Simulation summary

amorphous ternary oxide containing indium and gallium in a mole ratio of 1 to 5, Ga atom (bonded to 4 O; 1.62 Å from the defect) at an O vacancy holding one H (charge -1; as H on metal; the missing O was bonded to 3 Ga; nearest metals Ga at 1.6 Å, In at 1.8 Å, Ga at 2.1 Å, Ga at 3.1 Å and Ga at 3.4 Å) by r²SCAN (remark: such values missed their lab check; a learned potential made the glass; metals trap two of the electrons, and in HSE06 such forms are almost never as stable as charge +1) → gallium-71 quadrupolar coupling C_Q -21.2 MHz, electric field gradient asymmetry parameter 0.56
cobalt monosilicide [P2_13, no. 198], freestanding 0.59-nm-diameter nanowire oriented along the [111] direction, wire stoichiometry Co10Si10, 20 atoms in the 1D unit cell by RPBE on rescaled r2SCAN geometries (remark: a lower magnetic state may have been missed) → largest atomic moment, m_max 1.27 μB, minimum atomic magnetic moment m_min (negative when opposite to the largest moment) -0.02 μB, sum of local magnetic moments per 20-atom cell 8.90 μB
SiOC(CH3)(CHC(CH3)(O))* → acac* + Si* on the Ru(10-11) surface, acac: acetylacetonate by rev-vdW-DF2 (remark: not checked against measurements) → ΔE of reaction with adsorbates at infinite separation -0.49 eV
the aqueous cleavage of the Si-N bond of Si(NH2)2F-NHSiH3 (a cluster model of silicon nitride) by water (helped by H2SO4), 3 further explicit waters, etchant at 1 mol/L, its parts already together, associative path by r2SCAN-D4/SMD//B3LYP-D4 (remark: this method missed its lab check; the change with temperature is unreliable; probably overstates the barrier, as another protonated group would leave first; ωB97M-V's Si-N barriers are far below those from measured etch rates) → base-10 logarithm of the per-bond Eyring rate in s⁻¹ at 80 °C and a pre-associated etchant concentration of 1 mol L⁻¹ 2.4, base-10 logarithm of the per-bond Eyring rate in s⁻¹ at 160 °C and a pre-associated etchant concentration of 1 mol L⁻¹ 4.4
Hg-doped Σ9 (221)[1-10] symmetric tilt grain boundary of fcc Al, most favorable segregation site, 1 solute per 0.96 nm² by r²SCAN → nearest Al neighbour distance from the Hg solute 2.70 Å, Voronoi cell volume of the Hg solute 18.1 Å³
tetragonal HfO2:Y,Nb (P42/nmc, 6.25% Y and 6.25% Nb relative to all cations), εxx = εyy = -2% referred to the polar phase's (001) plane, this phase's own lowest-energy orientation, one SQS realization, Hf28Y2Nb2O64 by GGA-PBEsol (remark: not checked against measurements; the tetragonal cell is distorted, and is tetragonal only on average) → mean high-frequency relative permittivity 5.16
potassium–bromine neutral-atom pair in isolation, spin treatment: unrestricted, state: lowest found by scalar-relativistic r2SCAN → ⟨S²⟩ value at R = 1.8 Å 0.00, ⟨S²⟩ value at R = 2 Å 0.00, ⟨S²⟩ value at R = 2.2 Å 0.00, ⟨S²⟩ value at R = 2.4 Å 0.00
the reaction HCOOH* → HCOO* + H* on Mo(110) precovered with 10.7 O per nm², 1.12 nm² cell by rev-vdW-DF2 (remark: not checked against measurements; the layer rearranges into a lower form than its reference; the layer has a lower arrangement that the search missed) → ΔE of reaction with adsorbates at infinite separation -1.10 eV
indium gallium zinc oxide [R3m, no. 160], lithium dopant on a zinc site, ordered approximant, 1e20 defects/cc, each with charge -1, excl. free-carrier scattering, directional avg. by HSE06 (partly with r2SCAN force constants) + T-matrix and Boltzmann transport (remark: the same calculation in r2SCAN missed its lab check on dopants that give free carriers; the defect's scattering is probably a little low; the real, disordered material conducts heat much less well; probably a little high, from the phonon mesh) → lattice thermal conductivity reduction at 300 K 10 %, increase in thermal resistivity at 300 K 4.4 m K/kW
unimolecular gas-phase decomposition of Al(OH)3 to Al(OH)2 + OH by r2SCAN-D4//ωB97X-D3(BJ) (remark: not checked against measurements) → BDE(0 K) 5.29 eV
magnesium oxide, sodium dopant on a magnesium site by r2SCAN with HSE06 band edges + a polaron self-interaction correction (remark: this method missed its lab check on levels) → zero-phonon line for electron capture in charge state 0 5.37 eV, reorganization energy for electron capture by the q = 0 defect 1.11 eV, average phonon energy for electron capture in charge state 0 68 meV, lower bound to the Huang-Rhys S factor for electron capture at a centre in charge state 0 16.3, classical electron capture barrier ΔEb (initial charge 0) 4.08 eV, luminescence band width at 300 K for capture of an electron by the defect with charge 0 0.70 eV
Si3H8* -> SiH3SiH2SiH2* + H* on RhSi(011) with the MnP structure, Si-terminated, in the b < a < c setting by harmonic transition-state theory on r2SCAN+rVV10//rev-vdW-DF2 (remark: the same calculation in rev-vdW-DF2 missed its lab check on barriers; it probably has a faster way to split; no saddle, as the path falls straight to the products) → log10(kf/s⁻¹) at 200 °C 11.1, log10(kf/s⁻¹) at 300 °C 11.5, log10(kf/s⁻¹) at 400 °C 11.8, log10 of the site-normalized backward rate constant in s⁻¹ at unit coverages, 300 °C 1.1, log10 of the reaction probability per gas-surface collision at 300 °C 0.0
gas-phase dissociative ionization e⁻ + TaO(OMe)3 → Ta(OMe)3 + O⁺ + 2 e⁻ by ωB97M-V//ωB97X-D3(BJ) (remark: not checked against measurements) → minimum energy thermochemically required for the reaction at 0 K 21.55 eV
α-cristobalite SiO2(101) with 4.9 single silanols per nm², O atom (in C8H11O2Si; bonded to C and Si; accepting an H bond from O; one of 2 alike) of the adsorbed product of the step O-H* + SiPh(OMe)3 → O-SiPh(OMe)2* + MeOH, coverage 0.61 per nm² by PBEsol ΔSCF on r2SCAN+rVV10 geometries (remark: not checked against measurements; the product may have lower forms) → core-level O 1s binding-energy shift (relative to O bonded to C and Si in gaseous SiPh(OMe)3) 0.43 eV
*CH3CH → *CH2CH + *H on the N/Ti-terminated TiN(100) facet by rev-vdW-DF2 → C-H bond length in the transition state (breaking bond) 1.74 Å, TS imaginary mode frequency with a frozen slab (absolute value) 535 1/cm, q_Bader(ads) at the TS -0.86 e, ΔE_ZPE‡ for the forward reaction -0.16 eV
adlayer of acac on Al-terminated RuAl(100), 1.61 nm² cell, acac: acetylacetonate by rev-vdW-DF2 (remark: not checked against measurements; lies above a mixture of thinner and denser layers in rev-vdW-DF2) → mean energy of formation per adspecies at a surface density of 1.2 nm⁻², relative to CH4(g), H2O(g) and H2(g) 2.86 eV, mean energy of formation per adspecies at a surface density of 1.9 nm⁻², relative to CH4(g), H2O(g) and H2(g) 2.84 eV, mean energy of formation per adspecies at a surface density of 4.3 nm⁻², relative to CH4(g), H2O(g) and H2(g) 3.61 eV
non-crystalline In–Ga–Zn oxide with [In]:[Ga]:[Zn] = 1:3:6, nearest metal to an H on metal at interstitial H (charge -1) by r2SCAN ΔSCF (remark: not checked against measurements; a learned potential made the glass; some sites include a lasting rearrangement of the glass; most sites probably have a lower form) → site-to-site variation (1σ) in the Ga 2p core-level shift across the 7 sites where the atom in question is Ga 0.24 eV, site-to-site variation (1σ) in the Zn 2p core-level shift across the 9 sites where the atom in question is Zn 0.27 eV
polar orthorhombic (Pca21) ZrO2 with Ti on 6.25% of the cation sites, clamped to the polar phase's (111) plane at -2% biaxial strain, in its own lowest orientation, one quasi-random Zr30Ti2O64 cell by r2SCAN+rVV10 → volume per cation 32.79 Å³, mean biaxial stress (tension positive) -8.1 GPa
a 3-atom Ta cluster on bare monoclinic HfO2(-111), lowest form found, unreacted with the surface by r2SCAN+rVV10 (remark: this method missed its lab check; rests on an intact structure that is metastable against reacting with the surface) → energy gain per atom on clustering of isolated adatoms (positive if clustering is favourable) 2.00 eV, detachment energy of one atom to an isolated adatom 3.46 eV
silicon, substitutional oxygen atom, defect charge -1, 1 unpaired spin, O shifted off its lattice site, akin to an interstitial-vacancy complex by GGA-PBEsol (remark: from a small supercell, whose images affect the defect strongly; rough, as an atom is too loosely held to be harmonic; sensitive to a small gap between the defect's levels) → spring constant for stretching between oxygen and each of the 2 closest silicon atoms adjacent to it or to its initial position 16.1 eV/Å², O–Si bond-stretching force constant (3rd to 4th closest Si atoms among the neighbours of O and of its original site) 0.6 eV/Å²
amorphous In-Ga-Zn oxide (In:Ga:Zn = 5:1:3), O atom (bonded to 3 In at 2.03 to 2.17 Å), defect-free, quenched sample 4 by LAK on r2SCAN geometries (remark: such values missed their lab check; a learned potential made the glass) → NQCC C_Q for ¹⁷O 4.17 MHz
gas-phase formation of MoHF5 and SiHCl2F from MoF6 and SiH2Cl2 via ligand exchange by ωB97M-V//ωB97X-D3(BJ) → Eckart transmission coefficient for the highest-energy transition state at 100 °C 1, Eckart transmission coefficient for the highest-energy transition state at 200 °C 1, Eckart transmission coefficient for the highest-energy transition state at 300 °C 1, Eckart transmission coefficient for the highest-energy transition state at 400 °C 1
bare Ir(111), surface Ir atom (bonded to 9 Ir, and to Cl of the adsorbate; level with the adsorbate-free surface's top heavy atom; one of 4 alike) beside the adsorbed product of the step TaCl5 → TaCl4* + Cl*, coverage 0.98 per nm² by r2SCAN ΔSCF on r2SCAN+rVV10 geometries (remark: its lab check passed, but had no case like this; the product may have lower forms) → EB(Ir 4f7/2) (EF = 0, calibrated to one experimental line) 60.43 eV, XPS chemical shift of Ir 4f7/2 from the substrate component -0.38 eV, initial-state Ir 4f7/2 chemical shift referenced to the substrate signal -0.37 eV, Ir 4f7/2 XPS shift due to final-state effects, measured from the substrate's own peak -0.01 eV
formation of [Y(C2O4)(H2O)7]⁺ and H2O from [Y(H2O)8]³⁺ and C2O4²⁻ in aqueous solution, ligand, in any protonation state: oxalate by PBE0-D3(BJ)/SMD//B3LYP-D4 with no outer waters (remark: the same calculation in ωB97M-V/SMD missed its lab check; the method's mean absolute error on like measurements is 8.8 log units) → log K for binding at 25 °C 11.4
adlayer of dmap on Ni-terminated δ-Ni2Si(100) (axes b < a < c), 1.57 nm² cell, dmap: 1-dimethylamino-2-propoxide by rev-vdW-DF2 (remark: not checked against measurements) → mean formation energy per adsorbate at 0.6 per nm², referenced to CH4(g), H2O(g), NH3(g) and H2(g) 2.50 eV, mean formation energy per adsorbate at 1.3 per nm², referenced to CH4(g), H2O(g), NH3(g) and H2(g) 2.56 eV, mean formation energy per adsorbate at 1.9 per nm², referenced to CH4(g), H2O(g), NH3(g) and H2(g) 2.67 eV, mean formation energy per adsorbate at 2.5 per nm², referenced to CH4(g), H2O(g), NH3(g) and H2(g) 3.06 eV, mean formation energy per adsorbate at 3.2 per nm², referenced to CH4(g), H2O(g), NH3(g) and H2(g) 3.32 eV
Σ43 (335)[1-10] symmetric tilt grain boundary in diamond-cubic C by r²SCAN (remark: not checked against measurements) → interfacial energy of the grain boundary 2.191 J/m², V_exc/A 0.24 Å
TiO2 (anatase) (101) surface, clean before treatment, with O loss of 7.8 atoms/nm² compensated by 2 F per lost O, reaction O(surface) + 2 HF(g) → 2 F(surface) + H2O(g), 1.16 nm² surface cell by RPBE//r2SCAN+rVV10 (remark: not checked against measurements; a rebuilt layer, which a real surface needn't reach) → cumulative average reaction energy up to this coverage, starting from zero -0.95 eV, interval-averaged reaction energy (coverage from 5.2/nm² to the current coverage) -0.75 eV
clean (-111)-oriented monoclinic ZrO2 surface, Cl atom (bonded to 2 Zr of the surface) of reacted SiCl4 (split into Cl3Si (on O and Zr) and Cl (on Zr)), at a coverage of 0.75/nm² by HSE06 ΔSCF on r2SCAN+rVV10 geometries (remark: not checked against measurements; other products may be lower) → Cl 2p3/2 binding energy minus that of Cl bonded to Si in gaseous SiCl4 -3.44 eV
Al(C2H5)* + H* → Al* + C2H6* on Al/Rh-terminated RhAl(110) by rev-vdW-DF2 → Al-C bond length in the transition state (breaking bond) 2.16 Å, C–H distance in the transition state, forming bond 1.48 Å, TS imaginary mode frequency with a frozen slab (absolute value) 1238 1/cm, q_Bader(ads) at the TS 1.01 e, ΔE_ZPE‡ for the forward reaction -0.02 eV
As substituting for one Ni atom at a depth of 1.4 Å in Al-terminated NiAl(100) by r2SCAN+rVV10 on rescaled rev-vdW-DF2 geometries (remark: the same calculation in rev-vdW-DF2 missed its lab check on pure metals; the clean slab may be magnetic; metastable, as the impurity lies over 1 eV lower away from the site) → substitution energy of As for Ni (As referenced to gas-phase AsH3 minus 3/2 H2, Ni to ferromagnetic bulk Ni) 2.07 eV
dissociative ionization of gaseous SnCl(OH)2 into Sn(OH)2 + Cl⁺ + 2 e⁻ by electron impact by r2SCAN-D4//ωB97X-D3(BJ) (remark: not checked against measurements) → minimum energy thermochemically required for the reaction at 0 K 15.05 eV
single-atom Cl adsorbate on free-standing puckered SnS monolayer by rev-vdW-DF2 (remark: one charge is never the lowest in HSE06 (negative U); such values missed their lab check) → (-/0) thermodynamic transition level above the valence band edge 0.47 eV, (-/0) thermodynamic transition level below the conduction band edge 1.04 eV, position of the 0/-1 defect transition level relative to E_vac -4.32 eV